Computed values

When cubic elemental ruthenium (Ru) (space group #225) (biaxial tension, ε_xx = ε_yy, σ_zz = 0, z ⊥ (100)) is calculated with r2SCAN (remark: run without spin, though a magnetic state lies lower at the highest stress; past the first instability in r2SCAN), the separation r(Ru–Ru) of the neighboring atoms pulled apart most when biaxially strained by 6% is 2.837 Å, the separation r(Ru–Ru) of the neighboring atoms pulled apart most when biaxially strained by 8% is 2.890 Å, the separation r(Ru–Ru) of the neighboring atoms pulled apart most when biaxially strained by 10% is 2.944 Å, the separation r(Ru–Ru) of the neighboring atoms pulled apart most when biaxially strained by 11.3% is 2.978 Å, the separation r(Ru–Ru) of the neighboring atoms pulled apart most when biaxially strained by 12% is 2.997 Å and the separation r(Ru–Ru) of the neighboring atoms pulled apart most when biaxially strained by 12.5% is 3.011 Å.